Calculated properties

Crystal	Symmetry	Functional	Result
C₃Nb₂S₃V₄	C2/c	r2SCAN meta-GGA	Nb 4d orbital occupancy per atom 4.1; occupied Nb 4d band center relative to the Fermi level -4.29 eV; V 3d orbital occupancy per atom 3.8; occupied V 3d band center relative to the Fermi level -2.95 eV; C 2p orbital occupancy per atom 3.3; occupied C 2p band center relative to the Fermi level -4.62 eV
GeRu₄Sc₅	P4/mmm	r2SCAN meta-GGA	Sc 3d orbital occupancy per atom 1.8; occupied Sc 3d band center relative to the Fermi level -1.88 eV; Ru 4d orbital occupancy per atom 7.5; occupied Ru 4d band center relative to the Fermi level -1.74 eV; Ge 4s orbital occupancy per atom 1.5; occupied Ge 4s band center relative to the Fermi level -8.87 eV
Ru₂Sc₇Te₂	Imm2	r2SCAN meta-GGA	Te 5p orbital occupancy per atom 4.6; occupied Te 5p band center relative to the Fermi level -4.19 eV
langbeinite-type Be₃Ca₂Cs₂F₁₂	-	r2SCAN meta-GGA	Cs 5p orbital occupancy per atom 5.9; Cs 5p-band center vs. VBM (occupied states) -4.09 eV; F 2p orbital occupancy per atom 5.7; F 2p-band center vs. VBM (occupied states) -1.16 eV
La4AgAuN	Cmcm	r2SCAN meta-GGA	La 5d orbital occupancy per atom 2.0; occupied La 5d band center relative to the Fermi level -1.63 eV; La 4f orbital occupancy per atom 0.2; occupied La 4f band center relative to the Fermi level -2.01 eV; Ag 4d orbital occupancy per atom 9.7; occupied Ag 4d band center relative to the Fermi level -5.08 eV
Ag₂BaGa₆	Immm	r2SCAN meta-GGA	Ba 5p orbital occupancy per atom 5.9; occupied Ba 5p band center relative to the Fermi level -13.84 eV; Ag 4d orbital occupancy per atom 9.8; occupied Ag 4d band center relative to the Fermi level -5.20 eV; Ga 4s orbital occupancy per atom 1.2; occupied Ga 4s band center relative to the Fermi level -6.54 eV
CaMnGe2O6	C2/c	r2SCAN+U	Mn 3d orbital occupancy per atom 5.2; Mn 3d-band center vs. VBM (occupied states) -2.17 eV; Ge 4s orbital occupancy per atom 0.5; Ge 4s-band center vs. VBM (occupied states) -8.84 eV; Ge 4p orbital occupancy per atom 1.0; Ge 4p-band center vs. VBM (occupied states) -5.80 eV
KCeO2	R-3m	r2SCAN+U	O 2p orbital occupancy per atom 4.9; O 2p-band center vs. VBM (occupied states) -3.91 eV
Nb4Mo3Ir	Pmmm	r2SCAN meta-GGA	Nb 4d orbital occupancy per atom 4.1; occupied Nb 4d band center relative to the Fermi level -2.56 eV; Mo 4d orbital occupancy per atom 5.3; occupied Mo 4d band center relative to the Fermi level -2.20 eV; Ir 5d orbital occupancy per atom 7.8; occupied Ir 5d band center relative to the Fermi level -3.76 eV
BiBr₄Hg₂Tl	Cm	r2SCAN+rVV10	Tl 6s orbital occupancy per atom 2.0; Tl 6s-band center vs. VBM (occupied states) -4.64 eV; Tl 6p orbital occupancy per atom 0.9; Bi 6s orbital occupancy per atom 2.0; Bi 6s-band center vs. VBM (occupied states) -11.00 eV; Bi 6p orbital occupancy per atom 2.2
GaGe₃La₂Pt₄	P4̄m2	r2SCAN meta-GGA	La 5d orbital occupancy per atom 2.1; occupied La 5d band center relative to the Fermi level -2.79 eV; La 4f orbital occupancy per atom 0.2; occupied La 4f band center relative to the Fermi level -2.22 eV; Pt 5d orbital occupancy per atom 8.9; occupied Pt 5d band center relative to the Fermi level -3.80 eV
C₁₄H₁₄BrFO	P1	r2SCAN+rVV10	Br 4p orbital occupancy per atom 5.0; Br 4p-band center vs. VBM (occupied states) -2.57 eV; F 2p orbital occupancy per atom 5.2; F 2p-band center vs. VBM (occupied states) -5.98 eV